DFT results

According to PBE0-D3(BJ)//ωB97X-D3(BJ), MoCl(NH₂) → Mo(NH₂) + Cl (gas phase) (remark: not checked against measurements; a structure keeps a stray imaginary mode) has a ΔE_diss(0 K) of 4.42 eV.
According to PBE0-D3(BJ)//ωB97X-D3(BJ), TaCl₄ → TaCl₃ + Cl (gas phase) (remark: not checked against measurements; a ground state's spin is unsure) has a ΔE_diss(0 K) of 4.41 eV.
At the PBE0-D3(BJ)//ωB97X-D3(BJ) level, the gas-phase dissociation PtCl2(CO)2 → PtCl2(CO) + CO (remark: not checked against measurements) shows a ΔE_diss(0 K) of 1.91 eV.
According to CCSD(T)//ωB97X-D3(BJ), the gas-phase dissociation TaO(OH) → TaO + OH (remark: not checked against measurements) has a ΔE_diss(0 K) of 4.98 eV.
According to PBE0-D3(BJ)//ωB97X-D3(BJ), the gas-phase dissociation 4-CF3C6H4NH2 → C7H4F3 (SMILES FC(F)(F)c1cc[c]cc1) + NH2 (parent molecule: 4-(trifluoromethyl)aniline) (remark: not checked against measurements) has a ΔE_diss(0 K) of 4.52 eV.
At the CCSD(T)//ωB97X-D3(BJ) level, the gas-phase dissociation InMe2(OH2) → InMe(OH2) + CH3 (remark: not checked against measurements) shows a ΔE_diss(0 K) of 1.10 eV.
At the B2GP-PLYP-D3(BJ)//ωB97X-D3(BJ) level, the gas-phase dissociation CCl4 → CCl3 + Cl (remark: not checked against measurements) shows a ΔE_diss(0 K) of 2.80 eV.
According to r2SCAN-D4//ωB97X-D3(BJ), the gas-phase dissociation Sb(OMe) → Sb + OCH3 (remark: not checked against measurements) has a ΔE_diss(0 K) of 2.39 eV.
According to B2GP-PLYP-D3(BJ)//ωB97X-D3(BJ), the gas-phase dissociation ReO(OMe) → ReO + OCH3 (remark: not checked against measurements; a ground state's spin is unsure; lacks the spin-orbit correction) has a ΔE_diss(0 K) of 4.80 eV.
At the r2SCAN-D4//ωB97X-D3(BJ) level, VI₄ → VI₃ + I (gas phase) (remark: not checked against measurements) shows a ΔE_diss(0 K) of 2.12 eV.
At the PBE0-D3(BJ)//ωB97X-D3(BJ) level, SiH₂FBr → SiH₂Br + F (gas phase) (remark: not checked against measurements) shows a ΔE_diss(0 K) of 6.25 eV.
At the B2GP-PLYP-D3(BJ)//ωB97X-D3(BJ) level, the gas-phase dissociation AlH(OiPr) → AlH + OiPr (remark: not checked against measurements) shows a ΔE_diss(0 K) of 3.58 eV.
At the r2SCAN-D4//ωB97X-D3(BJ) level, the FeH(CO)₃ + CO dissociation channel of the isolated FeH(CO)₄ molecule (remark: not checked against measurements) shows a ΔE_diss(0 K) of 1.67 eV.
According to ωB97M-V//ωB97X-D3(BJ), the gas-phase dissociation BH(OEt) → BH + OEt (remark: not checked against measurements; a structure keeps a stray imaginary mode) has a ΔE_diss(0 K) of 4.98 eV.
At the r2SCAN-D4//ωB97X-D3(BJ) level, the gas-phase dissociation InH2(tBu) → InH(tBu) + H (remark: not checked against measurements) shows a ΔE_diss(0 K) of 2.80 eV.
According to B2GP-PLYP-D3(BJ)//ωB97X-D3(BJ), the gas-phase dissociation TiMeF2 → TiF2 + CH3 (remark: not checked against measurements) has a ΔE_diss(0 K) of 2.71 eV.
At the r2SCAN-D4//ωB97X-D3(BJ) level, the gas-phase dissociation GeH2Et → GeHEt + H (remark: not checked against measurements) shows a ΔE_diss(0 K) of 2.53 eV.
According to B2GP-PLYP-D3(BJ)//ωB97X-D3(BJ), the gas-phase dissociation ReO2Me → Re(O)Me + O (remark: not checked against measurements) has a ΔE_diss(0 K) of 7.06 eV.
At the r2SCAN-D4//ωB97X-D3(BJ) level, CoClBr₂ → CoBr₂ + Cl (gas phase) (remark: not checked against measurements) shows a ΔE_diss(0 K) of 2.60 eV.
According to ωB97M-V//ωB97X-D3(BJ), the gas-phase dissociation MoO(OEt) → Mo(OEt) + O (remark: not checked against measurements) has a ΔE_diss(0 K) of 6.63 eV.
According to ωB97M-V//ωB97X-D3(BJ), the gas-phase dissociation Si(nPr)(OMe)2 → Si(nPr)(OMe) + OCH3 (remark: not checked against measurements) has a ΔE_diss(0 K) of 3.18 eV.
At the ωB97M-V//ωB97X-D3(BJ) level, C₂F₃ → C₂F₂ + F (gas phase) (parent molecule: trifluorovinyl radical) (remark: not checked against measurements) shows a ΔE_diss(0 K) of 3.17 eV.
At the CCSD(T)//ωB97X-D3(BJ) level, the TeCl + NH₂ dissociation channel of the isolated TeCl(NH₂) molecule (remark: not checked against measurements) shows a ΔE_diss(0 K) of 2.35 eV.
At the ωB97M-V//ωB97X-D3(BJ) level, NHCl → NCl + H (gas phase) (remark: not checked against measurements) shows a ΔE_diss(0 K) of 3.31 eV.